Compound & Space group & Theory & Result \\
\hline
Ba$_3$NF$_3$(100) slab & No. 11 & r2SCAN & surface energy 0.26 J/m² \\
ordered Mg$_{0.5}$Hg$_{0.5}$Te & No. 156 & r²SCAN+rVV10 & net magnetization 0.00 μ_B/atom \\
Zn$_2$SnSiN$_4$ & No. 33 & HSE06 & computed smallest valence-to-conduction band separation at the same k-point 2.85 eV; computed band gap with SOC 2.85 eV \\
ScHf$_2$ZrN$_5$ & No. 63 & r2SCAN & bulk modulus K 231 GPa \\